MACE-MPA-0 (machine-learned potential) run on CaIn2O4 (Cmcm), neutral Ca vacancy, 28-atom cell, from the pure elements finished: formation energy = 8.38 eV
DFT-r2SCAN run on Zn2Ga3Al6 (R-3m), Va_Al[0] defect (next to 9 Al and 3 Zn), supercell size: 44 atoms, reference: pure elements finished: formation energy = 0.70 eV
r²SCAN+D3(BJ) run on Ga6Se5S (P3m1), Va_Ga[0] defect (site 6 of 6), supercell size: 36 atoms, reference: pure elements finished: formation energy = 3.08 eV
r²SCAN+rVV10 run on Mg2CoAl3 (P63/mmc), Va_Al[0] defect, supercell size: 36 atoms, reference: pure elements finished: formation energy = 1.31 eV